Computed values

SrScHfPt2 in I-4m2
functional: DFT (PBEsol)
density of states within about 0.2 eV of the Fermi level: 0.861 states/eV per atom
shear modulus (Hill average): 29.39 GPa
Young's modulus (Hill average): 80.28 GPa
elastic constant C11: 134.0 GPa
elastic constant C12: 88.80 GPa
elastic constant C13: 80.89 GPa

Mg2YNi, (001) thin film, slab thickness of about 12 Å, indexed in the ordered cell, Mg atoms nearest the surface replaced with In
functional: HSE06 hybrid DFT
density of states within about 0.2 eV of the Fermi level: 0.565 states/eV per atom

(0001)-oriented Rh2In3 surface in P-3m1, no. 164, d_slab = 5.5 Å
functional: DFT (PBEsol)
density of states within about 0.2 eV of the Fermi level: 0.493 states/eV per atom

(101)-oriented Hf2PdH2 surface in I4/mmm, no. 139, d_slab = 9.2 Å
functional: r2SCAN meta-GGA
density of states within about 0.2 eV of the Fermi level: 0.594 states/eV per atom

(10-11)-oriented RuRh4 surface in R-3m, no. 166, d_slab = 9.2 Å
functional: r2SCAN meta-GGA
density of states within about 0.2 eV of the Fermi level: 1.362 states/eV per atom

(101)-oriented RhGa4 surface in P-421c, no. 114, d_slab = 7.9 Å
functional: rSCAN
remark: doubtful
density of states within about 0.2 eV of the Fermi level: 0.224 states/eV per atom

CuRuBr6 in C2/m
functional: DFT-LDA
density of states within about 0.2 eV of the Fermi level: 0.913 states/eV per atom
spin polarisation near the Fermi level: -19.52 %
largest spin moment on one atom: 0.916 μB

TiNb3C2P2 in P3m1, no. 156
functional: r²SCAN+SOC
density of states within about 0.2 eV of the Fermi level: 0.269 states/eV per atom

(10-10)-oriented Au5CuSn6 surface in P-31m, no. 162, d_slab = 19.3 Å
functional: r2SCAN meta-GGA
remark: doubtful
density of states within about 0.2 eV of the Fermi level: 0.402 states/eV per atom

(0001)-oriented ZrZn3 surface in P63/mmc, no. 194, d_slab = 4.3 Å
functional: r²SCAN+SOC
remark: doubtful
density of states within about 0.2 eV of the Fermi level: 0.744 states/eV per atom

(100)-oriented Zr4NiCu surface in I422, no. 97, d_slab = 13.1 Å
functional: DFT-LDA
remark: doubtful: the average over energy may be far from the value at the Fermi level itself, and can even change the other way
density of states within about 0.2 eV of the Fermi level: 1.141 states/eV per atom

ordered Ag2Te0.5Se2.5 in I4/m, no. 87
functional: HSE06 hybrid DFT
density of states within about 0.2 eV of the Fermi level: 0.446 states/eV per atom

Zr2Pd2Au in Cmcm, (001) surface, 7.3 Å film
functional: HSE06 hybrid DFT
density of states within about 0.2 eV of the Fermi level: 0.487 states/eV per atom

(100)-oriented ErMn2Si2 surface in I4/mmm, no. 139, d_slab = 3.8 Å
functional: r²SCAN+SOC
remark: doubtful
density of states within about 0.2 eV of the Fermi level: 0.762 states/eV per atom

(101)-oriented HfTi2Al4 surface in I4/mmm, no. 139, d_slab = 12.4 Å
functional: r2SCAN meta-GGA
density of states within about 0.2 eV of the Fermi level: 0.818 states/eV per atom

Ni2Cu7 in P-31m, (10-10) surface, 7.5 Å film
functional: HSE06 hybrid DFT
density of states within about 0.2 eV of the Fermi level: 0.318 states/eV per atom